With GGA-PBEsol, we obtain for MgPtNiAl [F-43m, cubic] a ΔEf of -0.68 eV atom⁻¹. Calculations on Sn3Ge3Se3STe2 [Cm, monoclinic] with AM05 (remark: doubtful: it includes the strain energy of another functional's geometry) yield a ΔEf of -0.31 eV atom⁻¹. With LAK, we obtain for Mg3WO6 [P21/c] (remark: doubtful: it includes the strain energy of another functional's geometry) a ΔEf of -2.78 eV atom⁻¹. With HSE06 hybrid DFT, we obtain for ordered Zr0.5Ti1.5Ni2InSb [C2, monoclinic] a ΔEf of -0.59 eV atom⁻¹. Calculations on ScSn2Ge [Cmcm] with GGA-PBEsol yield a ΔEf of -0.34 eV atom⁻¹. With SevenNet-l3i5 (machine-learned potential), we obtain for Zr4C2O [C2/m, monoclinic] a ΔEf of -1.28 eV atom⁻¹. Calculations on ScHf4N4 [I4/m, tetragonal] with BLYP (remark: doubtful: it includes the strain energy of another functional's geometry) yield a ΔEf of -1.72 eV atom⁻¹. With MS0, we obtain for MgLa2N2 [I4/mmm] (remark: doubtful: it includes the strain energy of another functional's geometry) a ΔEf of -1.09 eV atom⁻¹. With r2SCAN meta-GGA, we obtain for Y6IrRhO14 [C2, monoclinic] (remark: doubtful: it includes the strain energy of another functional's geometry) a ΔEf of -2.94 eV atom⁻¹. With DFT-LDA, we obtain for Pb3SeTe2 [Pmmn, orthorhombic] (remark: doubtful: it includes the strain energy of another functional's geometry) a ΔEf of -0.40 eV atom⁻¹. With DFT-LDA, we obtain for La6In2Al [P-62m, hexagonal] (remark: doubtful: it includes the strain energy of another functional's geometry) a ΔEf of -0.31 eV atom⁻¹. With r2SCAN meta-GGA, we obtain for CsHg2TlTe4 [I222, orthorhombic] a ΔEf of -0.44 eV atom⁻¹. Calculations on ordered Zr0.8Ti0.2N [R-3m, rhombohedral] with GGA-PBEsol yield a ΔEf of -1.94 eV atom⁻¹. With BEEF-vdW, we obtain for Ga3Al5As6Sb2 [R3m] a ΔEf of -0.33 eV atom⁻¹. Calculations on BaScAuTe3 [P21/m, monoclinic] with mBEEF (remark: doubtful: it includes the strain energy of another functional's geometry) yield a ΔEf of -1.31 eV atom⁻¹. With PET-OMAD-S (machine-learned potential), we obtain for VWAsP [Pmn21] a ΔEf of -0.49 eV atom⁻¹. Calculations on CsMgBr3 [P63/mmc, hexagonal] with PBEsol+D3(BJ) yield a ΔEf of -2.08 eV atom⁻¹. With r2SCAN meta-GGA, we obtain for Ti6In6P2N [C2/m, monoclinic] a ΔEf of -0.72 eV atom⁻¹. With PET-OMAD-S (machine-learned potential), we obtain for ordered W0.5Mo0.5Al [P4mm, tetragonal] a ΔEf of -0.16 eV atom⁻¹. With r2SCAN+SOC, we obtain for CaZrP2 [R3m] (remark: doubtful: it includes the strain energy of another functional's geometry) a ΔEf of -1.39 eV atom⁻¹. Calculations on Ru5Ni2 [R-3m, rhombohedral] with PET-OMat-S (machine-learned potential) yield a ΔEf of 0.15 eV atom⁻¹. Calculations on RhPd6Pt2 [Immm] with HSE06 hybrid DFT yield a ΔEf of 0.02 eV atom⁻¹. With r2SCAN meta-GGA, we obtain for Sc2Te3 [Immm] a ΔEf of -1.42 eV atom⁻¹. With r2SCAN+rVV10, we obtain for a 2D sheet of V2Pt3Se5Te5 [Cm, monoclinic] (layer number N = 1) (remark: doubtful: it includes the strain energy of another functional's geometry) a ΔEf of -0.41 eV atom⁻¹.